{"formula": "CuNdOTe", "sg": "P4/nmm", "xc": "r2SCAN+SOC", "900 K thermoelectric power (TEP) without doping [μV K⁻¹]": 38}
{"formula": "Ga3AsTe2Se", "sg": "Cm", "xc": "HSE06+SOC", "900 K thermoelectric power (TEP) without doping [μV K⁻¹]": -449}
{"formula": "HgCu2SiS4", "sg": "I-42m", "xc": "HSE06+SOC", "900 K thermoelectric power (TEP) without doping [μV K⁻¹]": -532}
{"formula": "CaC2", "sg": "I4/mmm", "xc": "r2SCAN+SOC", "intrinsic Seebeck coefficient along the a axis at 900 K [μV K⁻¹]": -643, "intrinsic Seebeck coefficient along the c axis at 900 K [μV K⁻¹]": -791}
{"formula": "HgAg2GeSeS3", "sg": "Cm", "xc": "HSE06+SOC", "intrinsic Seebeck coefficient along the direction of highest electrical conductivity at 600 K [μV K⁻¹]": -412, "intrinsic Seebeck coefficient along the direction of highest electrical conductivity at 900 K [μV K⁻¹]": -282, "zero-doping Seebeck coefficient at 600 K in the second most conductive principal direction [μV K⁻¹]": -802, "zero-doping Seebeck coefficient at 900 K in the second most conductive principal direction [μV K⁻¹]": -522, "intrinsic thermopower along the third most conductive direction at 600 K [μV K⁻¹]": -694, "intrinsic thermopower along the third most conductive direction at 900 K [μV K⁻¹]": -460}
{"formula": "In3AlN4", "sg": "Cm", "xc": "r2SCAN+SOC", "remark": "The undoped crystal's own electrons and holes change the coefficient by 10 μV/K or more up to 10¹⁹ per cm³ at 900 K, and the second set's often at heavier doping and lower temperature too. Those values, of which some even have their sign reversed, hang on the gap, and on giving electrons and holes the same relaxation time. r2SCAN usually makes a gap too narrow. HSE06 gives these bands a gap of 1.42 eV", "600 K thermoelectric power (TEP) without doping [μV K⁻¹]": -511, "900 K thermoelectric power (TEP) without doping [μV K⁻¹]": -340}
{"formula": "InCdSbTe", "sg": "R3m", "xc": "r2SCAN+SOC", "remark": "The undoped crystal's own electrons and holes change the coefficient by 10 μV/K or more up to 10¹⁸ per cm³ at 600 K and up to 10¹⁹ at 900 K, and the second set's often at heavier doping and lower temperature too. Those values, of which some even have their sign reversed, hang on the gap, and on giving electrons and holes the same relaxation time. r2SCAN usually makes a gap too narrow. HSE06 gives these bands a gap of 0.55 eV", "intrinsic Seebeck coefficient along the a axis at room temperature [μV K⁻¹]": -343, "intrinsic Seebeck coefficient along the a axis at 600 K [μV K⁻¹]": -204, "intrinsic Seebeck coefficient along the a axis at 900 K [μV K⁻¹]": -148, "intrinsic Seebeck coefficient along the c axis at room temperature [μV K⁻¹]": -511, "intrinsic Seebeck coefficient along the c axis at 600 K [μV K⁻¹]": -247, "intrinsic Seebeck coefficient along the c axis at 900 K [μV K⁻¹]": -159}
{"formula": "SnO", "sg": "Pmn21", "xc": "r2SCAN+SOC", "900 K thermoelectric power (TEP) without doping [μV K⁻¹]": -388}